DFT results

Compound  Case  Functional  Remark  Result
bare Ru(0001) surface  tetrakis(dimethylamido)hafnium adsorbed on a full inhibitor layer of 1-hexene (bound by BuCHCH2 → C6H11* + ½ H2; 4.4 per nm²), less one molecule per cell,, 1.57 nm² cell, gas at 10 Pa  transition-state theory on optB88-vdW//r²SCAN+rVV10  not checked against measurements; with estimated vibrations  log10 of the equilibrium fractional coverage by the intact molecule, ignoring reactions (250 °C) -3.0
a-HfO<sub>2</sub> (6.7 OH/nm²) bearing O-WF<sub>5</sub>* from O-H* + WF<sub>6</sub> → O-WF<sub>5</sub>* + HF  H2 adsorbed, 1.19 nm² cell  transition-state theory on optB88-vdW//r²SCAN+rVV10  not checked against measurements; one patch of a glass that a learned potential made; the precursor's own reaction is doubtful  log10 of the rate constant of molecular desorption in s⁻¹ (450 °C) 13.2
methylated amorphous SiO<sub>2</sub> with 2.8 × 10¹⁴ Si-CH<sub>3</sub>/cm² and 1.4 × 10¹⁴ OH/cm² (SiOCH model)  reaction [C2H3O2]* + Ru(PhEt)(Et-chd) → [C2H3O2]Ru(PhEt)* + Et-chd (Ru(PhEt)(Et-chd) = (1-ethyl-1,4-cyclohexadiene)(ethylbenzene)ruthenium) at a full inhibitor layer of acetic acid (bound by AcOH + OH* → C2H3O2* + H2O; 0.7 per nm²), 1.45 nm² cell, gas at 10 Pa  transition-state theory on optB88-vdW//r²SCAN+rVV10  not checked against measurements; crowded by its periodic images; no saddle was found; one patch of a glass that a learned potential made; the products lie above the transition state; the slab may have a lower form; with estimated vibrations  log10 of the net rate per site in s⁻¹, ignoring competing reactions (150 °C) -26.2; log10 of the net rate per site in s⁻¹, ignoring competing reactions (250 °C) -20.4; log10 of the net rate per site in s⁻¹, ignoring competing reactions (350 °C) -16.4
amorphous Al<sub>2</sub>O<sub>3</sub> (7.2 OH·nm⁻²) following chemisorption of Ru(chd)(CO)<sub>3</sub> as Ru(chd)(CO)<sub>2</sub>* + CO  reaction Ru(chd)(CO)2* + H2 → Ru(chd)(CO)(H2)* + CO, 1.11 nm² cell, gas at 10 Pa  transition-state theory on rev-vdW-DF2//r²SCAN+rVV10  not checked against measurements; one patch of a glass that a learned potential made; the ligand could probably leave far faster unaided; the slab has a lower form  log10 of the net rate per site in s⁻¹, ignoring competing reactions (150 °C) -16.6; log10 of the net rate per site in s⁻¹, ignoring competing reactions (250 °C) -12.5; log10 of the net rate per site in s⁻¹, ignoring competing reactions (350 °C) -9.6; log10 of the net rate per site in s⁻¹, ignoring competing reactions (450 °C) -7.5
W(110), with half a layer of O in threefold hollows (2×1)  reaction RuO4 → RuO3* + O*, 1.13 nm² cell, gas at 10 Pa  transition-state theory on optB88-vdW//r²SCAN+rVV10  r2SCAN+rVV10 missed its lab check on sticking probabilities; a higher saddle may lie on the way; a lower path may exist; other bonds change too  log10 of the reverse rate constant in s⁻¹ (250 °C) 10.9
Si(100) (2×1) reconstructed surface with every dimer atom capped by one H  reaction Si-H* + MoO2(acac)2 → Si-MoO2(acac)* + Hacac (MoO2(acac)2 = bis(acetylacetonato)dioxomolybdenum), 2.36 nm² cell  rev-vdW-DF2//r²SCAN+rVV10  not checked against measurements  reaction energy (from the separated reactants to the adsorbed products) 0.42 eV; reaction energy (from the separated reactants to the separated products) 1.00 eV; desorption energy of the gaseous product 0.57 eV
wurtzite CoO(0001) with 5.7 bridging OH per nm² (a model of cobalt's native oxide), carrying the product of O-H* + Mo(NtBu)2(NMe2)2 → O-Mo(NtBu)2(NMe2)* + HNMe2  reaction Mo(NtBu)2(NMe2)* + H2 → MoH(NtBu)(NHtBu)(NMe2)*, 1.40 nm² cell, gas at 10 Pa  transition-state theory on r²SCAN+rVV10  not checked against measurements; the reference surface relaxed to a lower form  Arrhenius activation energy of the reaction from the adsorbed state (250 °C) 0.94 eV; log10 of the prefactor of the reaction from the adsorbed state in s⁻¹ (250 °C) 9.8; log10 of the rate constant of the reaction from the adsorbed state in s⁻¹ (250 °C) 0.7; log10 of the reverse rate constant in s⁻¹ (250 °C) 2.7; log10 of the forward rate per site in s⁻¹, ignoring the reverse reaction (250 °C) -6.6
bare cubic TaN(100), distorted  reaction Hf(NMe2)4 → C8H23HfN4* + H* (by C-H scission, on the surface's metal atoms; Hf(NMe2)4 = tetrakis(dimethylamido)hafnium) at a full inhibitor layer of ethanol (bound by EtOH → C2H5O* + ½ H2; 7.8 per nm²), less one molecule per cell,, 1.54 nm² cell, gas at 10 Pa  transition-state theory on optB88-vdW//r²SCAN+rVV10  not checked against measurements; a product has no bond to the surface, and might desorb; assumes that the H is carried off; its electronic state is in doubt; the ideal slab's distortion is peculiar to this cell; with estimated vibrations  log10 of the net rate per site in s⁻¹, ignoring competing reactions (150 °C) -26.8; log10 of the net rate per site in s⁻¹, ignoring competing reactions (250 °C) -23.3; log10 of the net rate per site in s⁻¹, ignoring competing reactions (350 °C) -21.0
bare Cu(111)  trihydrido(trimethylamine)aluminium adsorbed on a full inhibitor layer of butanethiol (bound by BuSH → C4H9S* + ½ H2; 6.1 per nm²), less one molecule per cell,, 1.48 nm² cell, gas at 10 Pa  transition-state theory on optB88-vdW//r²SCAN+rVV10  not checked against measurements; it binds more strongly between the inhibitors; rates may be too high at low temperature; with estimated vibrations  log10 of the equilibrium fractional coverage by the intact molecule, ignoring reactions (250 °C) -7.7
Ru(0001) surface covered by disordered RuO<sub>2</sub> with 3.8 OH/nm² (Ru native-oxide model)  reaction Ru(EtCp)2 → C14H17Ru* + H* (by C-H scission; Ru(EtCp)2 = bis(ethylcyclopentadienyl)ruthenium) at a full inhibitor layer of acetic acid (bound by AcOH + OH* → C2H3O2* + H2O; 3.8 per nm²), 1.57 nm² cell, gas at 10 Pa  transition-state theory on optB88-vdW//r²SCAN+rVV10  not checked against measurements; an unconfirmed saddle; its electronic state is in doubt; one patch of a glass that a learned potential made; the product can fall back, so it assumes a further step that takes 1 s; with estimated vibrations  log10 of the net rate per site in s⁻¹, ignoring competing reactions (150 °C) -13.0; log10 of the net rate per site in s⁻¹, ignoring competing reactions (250 °C) -12.6; log10 of the net rate per site in s⁻¹, ignoring competing reactions (350 °C) -12.9
amorphous Si<sub>3</sub>N<sub>4</sub> with 4.3×10¹⁴ cm⁻² NH<sub>2</sub> and 4.3×10¹⁴ cm⁻² NH  reaction Ru(tmm)(CO)3 → Ru(tmm)(CO)2* + CO (Ru(tmm)(CO)3 = tricarbonyl(trimethylenemethane)ruthenium) at a full inhibitor layer of phenol (bound by phenol → C6H5O* + H*; 1.7 per nm²), less one molecule per cell,, 1.16 nm² cell, gas at 10 Pa  transition-state theory on HSE06-D3(BJ)//r²SCAN+rVV10  not checked against measurements; its edge-sharing tetrahedra may be unusually reactive; one patch of a glass that a learned potential made; the slab has a lower form; with estimated vibrations  Arrhenius activation energy of desorption of the gaseous product (250 °C) 0.15 eV; log10 of the rate constant of desorption of the gaseous product in s⁻¹ (250 °C) 12.8
bare (100) face of TiN  reaction Mo(CO)6 → Mo(CO)5* + CO* at a full inhibitor layer of butanoic acid (bound by nPrCOOH → C4H7O2* + ½ H2; 5.6 per nm²), less one molecule per cell,, 1.78 nm² cell  optB88-vdW//r²SCAN+rVV10  not checked against measurements; from a constrained structure, not a true saddle  transition-state energy (relative to the separated reactants) 1.10 eV; activation barrier (from the adsorbed state) 1.65 eV; shift of the transition-state energy by the inhibitor (inhibited less uninhibited surface, each at its best site) 1.92 eV